| Formula | Symmetry | System | Method | Compression modulus [GPa] |
|---|---|---|---|---|
| ZrV3C4 | Pm-3m | - | PBEsol | 285 |
| hR24-tungsten triboride | R-3m | - | PET-MAD-S 1.6 (machine-learned potential) | 297 |
| Y2Fe2Ga | Immm | - | PBEsol | 96 |
| Ta3Co5 | Cmmm | - | PBEsol | 253 |
| Cd2Ge | Fm-3m | - | LDA | 63 |
| Y4Pd3PtBi4 | P-43m | - | r²SCAN | 88 |
| Sc3MoRu4 | P4/mmm | - | PBEsol | 181 |
| Co4HfNbSi4 | Cmmm | - | HISS | 234 |
| BaCuSi2P3 | P21/m | - | PBEsol | 46 |
| PbCd5Te6 | R3 | - | PBEsol | 35 |
| TiB | Cmcm | - | PBEsol | 218 |
| InCdBiBr2Cl4 | C2 | - | PBEsol | 17 |
| MgCd3SeSTe2 | Pm | - | PBEsol | 46 |
| IrPd5As | P4/mmm | - | SevenNet-0 (machine-learned potential) | 190 |
| Pt6SnPb5 | R32 | - | MACE-MPA-0 (machine-learned potential) | 88 |
| Sc3PtGa2Al3 | P-62m | - | PBEsol | 110 |
| Fe3InAl2 | P4/mmm | - | PET-OMat-S (machine-learned potential) | 108 |
| Ba2PtSe | R-3m | - | PBEsol | 42 |
| Pd2AuZn3 | P4/mmm | - | PET-OMAD-S (machine-learned potential) | 146 |
| AcCuTeO6 | P312 | - | PBEsol | 129 |
| La3Cd2 | I4/mmm | - | HSE06 | 36 |
| La2InCuSi2 | P-6m2 | - | PBEsol | 79 |
| SrAg2Se2 | P-3m1 | - | vdW-DF3-opt1 | 58 |
| CuSnP2 | I-42d | - | PBEsol | 83 |
| CuAgAl2O4 | P-3m1 | superlattice with 2/2 periodicity | PET-OMat-S (machine-learned potential) | 155 |
| Hf2Nb2CN | Cmmm | - | PET-OMAD-S (machine-learned potential) | 208 |
| Ga3BP4 | Amm2 | - | PET-MAD-S 1.6 (machine-learned potential) | 93 |
| BaSrF2 | R-3m | - | SOGGA | 38 |
| W2TaAl3 | Cmmm | - | HSE06 | 195 |
| YCu4Zn2 | I4/mmm | - | PBEsol | 117 |
| Zn8S6TeSe | Pm | - | MACE-MPA-0 (machine-learned potential) | 63 |
| Pt3Au6ZnHg2 | Cmm2 | - | PBEsol | 164 |